DFT results

| compound | symmetry | case | method | remark | result |
|---|---|---|---|---|---|
| MgHg2S3 | Cc | +1.2% [010] uniaxial strain | B3PW91 | - | calculated band gap Eg 1.88 eV |
| HfRh2Cu | P4/mmm | - | DFT-r2SCAN | without LO-TO splitting | highest phonon wavenumber at q = 0 (without LO–TO splitting) 215 1/cm |